Within r²SCAN, Y3Sc2SiTe5 in C2/m is found to have a shortest Si nearest-neighbour distance of 2.752 Å and a maximum first-shell Si–neighbour separation r_max of 2.999 Å.
Within PBEsol, NpNi2Si2 in I4/mmm (+2.25% biaxial strain in the (110) plane, other dimensions held) (remark: doubtful) is found to have a shortest Si nearest-neighbour distance of 2.313 Å.